Calculated properties

[r²SCAN] Al₄Ru₃Li in #47: formation energy = -0.64 eV/atom
[r²SCAN] CdO in P42/mnm: net magnetic moment = 0.00 μB/atom